Calculated properties

ordered K0.5Rb1.5NiO2 [Amm2] by GGA-PBE => K0 25 GPa
B20 cobalt monosilicide [P213], Au_Co center, substituted fraction x = 1/16 by GGA-PBE => energy of substitution 2.81 eV
cesium hydrogen sulfate [P21/c], F_O center (site 3 of 4), substituted fraction x = 1/16 by GGA-PBEsol => unit-cell edge length a 8.311 angstrom, b-axis length 5.916 angstrom, unit-cell parameter c 11.00 angstrom, average of the 2 shortest interatomic distances from the doping site 1.712 angstrom, relative change in volume per atom 3.575 %
Nb2TaN3 [P-6m2], V_Ta^0 center, 24-atom supercell by GGA-PBE => density of states within about 0.4 eV of the Fermi energy 0.282 states/eV per atom
Ga4Ni3 [C2/m] by GGA-PBE => formation energy per atom -0.29 eV per atom
Au2P3 [C2/m], As substituting for P (3-fold site), 5.56% As by r²SCAN => calculated energy separation between the highest filled and lowest empty states 0.000 eV
rock-salt scandium nitride, (001) surface, 11.2 Å thick by PET-OMat-S (machine-learned potential) => specific surface energy 1.16 J/m²
RuNiAl2 [Fm-3m], neutral Ru vacancy, 32-atom cell by GGA-PBE => density of states within about 0.4 eV of the Fermi energy 0.332 states/eV per atom
LaPtGe [I41md], (110) surface, 7.6 Å film by GGA-PBE => nearest-neighbor distance averaged over all atoms 2.677 angstrom, film thickness (nucleus to nucleus) 6.089 angstrom, shortest interatomic distance d_min 2.446 angstrom
ZrSiC2 [P63mc], (10-10) surface, 14.2 Å film by PET-MAD-S 1.6 (machine-learned potential) => specific surface energy 1.01 J/m²
NiCdO2 [P3m1], (11-20) surface, 8.1 Å thick by LDA => density of states within about 0.2 eV of the Fermi energy 0.594 states/eV per atom, spin polarization near the Fermi level -63.33 %, highest spin magnetic moment among all atomic sites 1.400 μ_B
BiScLi2S4 [C2/m] by GGA-PBE => elastic Debye temperature θD 301.9 K, hole eff. mass (directional harmonic avg.) 0.701 m₀
GST124 [R3m], V_Sb^0 center (site 2 of 2), 28-atom host supercell, chemical potentials taken from the elemental phases by rev-vdW-DF2 => formation enthalpy 0.95 eV
Nb2W [Fmmm] by GGA-PBEsol => calculated band gap Eg 0.00 eV
ordered In0.5Ga0.5P0.5As0.5 [P3m1], As_In^0 center, 36-atom supercell by HSE06 => highest spin magnetic moment among all atomic sites 0.000 μ_B
Mo2Ta2O11 [R-3m], nanosheet, 2 layers thick by PBE+D3(BJ) => cleaving energy 0.48 J/m²
Pt3SSe5, N_S center in a sheet, substituted fraction x = 1/4 by GGA-PBEsol (remark: doubtful) => electron affinity χ 4.77 eV
ordered ZrSn0.5Ge0.5O4 [I-42m] by GGA-PBE => elastic stiffness c33 262.8 GPa, elastic stiffness c44 33.18 GPa, maximum zone-centre phonon frequency ω_max of the modelled cell 698.0 cm^-1, Poisson's ratio (Hill) 0.352, aggregate compressional wave velocity VP 6.569 km s⁻¹, speed of sound (shear waves, polycrystal) 3.135 km s⁻¹
In [Cmce], (001) surface, 12.6 Å film by SCAN (remark: doubtful) => density of states within about 0.2 eV of the Fermi energy 0.271 states/eV per atom
zinc silicon nitride [P3m1] by MACE-MPA-0 (machine-learned potential) => K0 165 GPa
ordered WS0.5Se0.5Te [P3m1] by r²SCAN+rVV10 => unit-cell edge length a 3.385 angstrom, unit-cell parameter c 13.47 angstrom
Zn3Ag3Ge2 [Pmm2], V_Zn^0 center (site 2 of 2), 32-atom supercell by GGA-PBE (remark: doubtful) => density of states within about 0.4 eV of the Fermi energy 0.288 states/eV per atom
β-antimony tetroxide, (001) surface, 3.9 Å thick by GGA-PBEsol => nearest-neighbor distance averaged over all atoms 1.943 angstrom, film thickness (nucleus to nucleus) 2.443 angstrom, shortest interatomic distance d_min 1.902 angstrom
NbMo2 [P-3m1], (0001) surface, 5.6 Å film by GGA-PBE => work function Φ 3.81 eV